Simulation summary

1. germanium(IV) nitride [P6₃/m], at 20 GPa: HSE06@PBE calculated band gap Eg 4.62 eV
2. AlBN₂ [R3m], +2% biaxial strain in the (0001) plane, other dimensions held: HSE06@PBE calculated band gap Eg 4.56 eV